## rhombohedral NbVRu3Pb2 [R3m, No. 160]
PET-OMAD-S (machine-learned potential) results
elastic constant C44: 66.37 GPa
Hill-averaged Poisson ratio: 0.356
longitudinal sound velocity v_l (polycrystalline): 4.696 km/s
polycrystalline shear wave velocity: 2.223 km/s
θ_D^el: 288.1 K

## tetragonal Ti4RuCo4Ni [P4/mmm, No. 123]
PET-OMat-S (machine-learned potential) results
elastic constant C44: 74.43 GPa
Hill-averaged Poisson ratio: 0.305
longitudinal sound velocity v_l (polycrystalline): 6.011 km/s
polycrystalline shear wave velocity: 3.181 km/s
θ_D^el: 450.5 K

## CrCo12Sn3 [P4/mmm]
SevenNet-l3i5 (machine-learned potential) results
elastic constant C44: 78.29 GPa
Hill-averaged Poisson ratio: 0.342
longitudinal sound velocity v_l (polycrystalline): 4.989 km/s
polycrystalline shear wave velocity: 2.448 km/s
θ_D^el: 351.5 K

## rock-salt lanthanum monosulphide [Fm-3m, No. 225]
WC results
elastic constant C44: 22.67 GPa
Hill-averaged Poisson ratio: 0.296
longitudinal sound velocity v_l (polycrystalline): 5.055 km/s
polycrystalline shear wave velocity: 2.720 km/s
θ_D^el: 311.0 K
measured: Debye temperature 276 K (NaCl type, calorimetric, from specific heat at helium temperatures)

## tetragonal Ba6InAu [I4/mmm, No. 139]
PET-MAD-S 1.6 (machine-learned potential) results
elastic constant C44: 7.96 GPa
Hill-averaged Poisson ratio: 0.282
longitudinal sound velocity v_l (polycrystalline): 2.096 km/s
polycrystalline shear wave velocity: 1.154 km/s
θ_D^el: 104.3 K

## hexagonal ordered InTe0.5Se0.5 [P-6m2, No. 187]
PET-OMat-S+D3(BJ) (machine-learned potential) results
elastic constant C44: 7.51 GPa
Hill-averaged Poisson ratio: 0.299

## Sc3PtCu2 [P4/mmm]
MACE-MPA-0 (machine-learned potential) results
elastic constant C44: 49.65 GPa
Hill-averaged Poisson ratio: 0.297
longitudinal sound velocity v_l (polycrystalline): 4.616 km/s
polycrystalline shear wave velocity: 2.482 km/s
θ_D^el: 317.9 K

## hexagonal Rh3GaGe2 [P6/mmm, No. 191]
MACE-MPA-0 (machine-learned potential) results
elastic constant C44: 55.07 GPa
Hill-averaged Poisson ratio: 0.307
longitudinal sound velocity v_l (polycrystalline): 5.328 km/s
polycrystalline shear wave velocity: 2.814 km/s
θ_D^el: 365.4 K

## B7N4P3 [I-4m2]
PET-MAD-S 1.6 (machine-learned potential) results
elastic constant C44: 262.5 GPa
Hill-averaged Poisson ratio: 0.162
estimated Vickers hardness (empirical correlation): 32.62 GPa
longitudinal sound velocity v_l (polycrystalline): 12.78 km/s
polycrystalline shear wave velocity: 8.112 km/s
θ_D^el: 1322 K

## tetragonal Na2FeH4 [I4/mmm, No. 139]
GGA-PBEsol results
elastic constant C44: 27.43 GPa

## tetragonal TiCo5As [P4/mmm, No. 123]
PET-OMat-S (machine-learned potential) results
elastic constant C44: 84.49 GPa
Hill-averaged Poisson ratio: 0.350
longitudinal sound velocity v_l (polycrystalline): 5.368 km/s
polycrystalline shear wave velocity: 2.575 km/s
θ_D^el: 373.4 K

## ScFe2Ga4 [I4/mmm]
MACE-MPA-0 (machine-learned potential) results
elastic constant C44: 44.39 GPa
Hill-averaged Poisson ratio: 0.267
longitudinal sound velocity v_l (polycrystalline): 5.099 km/s
polycrystalline shear wave velocity: 2.876 km/s
θ_D^el: 388.7 K

## hexagonal Nb6FeBi2 [P-62m, No. 189]
MACE-MPA-0 (machine-learned potential) results
elastic constant C44: 66.35 GPa
Hill-averaged Poisson ratio: 0.362
longitudinal sound velocity v_l (polycrystalline): 4.803 km/s
polycrystalline shear wave velocity: 2.235 km/s
θ_D^el: 281.5 K

## Ga3Al3N4As2 [P3m1]
MACE-MPA-0 (machine-learned potential) results
elastic constant C44: 45.51 GPa
Hill-averaged Poisson ratio: 0.313
longitudinal sound velocity v_l (polycrystalline): 6.132 km/s
polycrystalline shear wave velocity: 3.196 km/s
θ_D^el: 439.4 K

## rhombohedral ZnInBiTe [R3m, No. 160]
PET-OMAD-S (machine-learned potential) results
elastic constant C44: 15.24 GPa
Hill-averaged Poisson ratio: 0.306
longitudinal sound velocity v_l (polycrystalline): 3.056 km/s
polycrystalline shear wave velocity: 1.615 km/s
θ_D^el: 167.6 K

## hexagonal Cd4ScAlO7 [P6_3/mmc, No. 194]
SevenNet-0 (machine-learned potential) results
elastic constant C44: 18.09 GPa
Hill-averaged Poisson ratio: 0.400
longitudinal sound velocity v_l (polycrystalline): 5.177 km/s
polycrystalline shear wave velocity: 2.112 km/s
θ_D^el: 292.7 K